Compound & System & Theory & Remark & Log10 of the uptake rate on Ru(0001) over that on H-terminated SiC (150 °C) & Log10 of the uptake rate on Ru(0001) over that on H-terminated SiC (250 °C) & Log10 of the uptake rate on Ru(0001) over that on H-terminated SiC (350 °C) \\
\hline
bare Ru(0001) versus 4H-SiC(0001), with one H on each top Si atom & initial uptake of bis(ethylcyclopentadienyl)ruthenium after the inhibitor aniline (100 Pa; a layer with a one-molecule gap in each cell wherever it stays), precursor partial pressure 10 Pa & transition-state theory on rev-vdW-DF2//r²SCAN+rVV10 (no better than guessing on published processes) & this method missed its lab check on sticking probabilities; first steps on ideal surfaces, not a film's selectivity; this approach missed its lab check on selectivity; uptake on H-terminated SiC is rough; uptake on Ru(0001) may be too high & 37.3 & 31.0 & 26.7 \\